DFT results

## Ni3CdN (space group Pm-3m)
PBE results
near-Fermi-level density of states (DOS, window half-width ≈ 0.2 eV): 0.635 states/eV per atom

## WTa₂N₃ (space group P6̄)
PBEsol results
near-Fermi-level density of states (DOS, window half-width ≈ 0.2 eV): 0.370 states/eV per atom
Hill-averaged shear modulus GH: 142.2 GPa
VRH-averaged elastic modulus E: 373.6 GPa
stiffness matrix element C11: 485.6 GPa
stiffness matrix element C12: 270.5 GPa
stiffness matrix element C13: 220.4 GPa